ordered Mg₀.₅Hg₀.₅O (R-3m, No. 166), In atom occupying a Mg lattice site, site fraction 1/13 by r2SCAN+rVV10 (remark: doubtful) → substitutional energy 2.68 eV
ordered SrPd₂Ge₁.₅Si₀.₅ (P-4m2, No. 115), neutral Ge monovacancy (5-fold site), 30-site supercell, all Δμ = 0 relative to the elemental phases by PET-OMAD-S (machine-learned potential) → formation energy 1.85 eV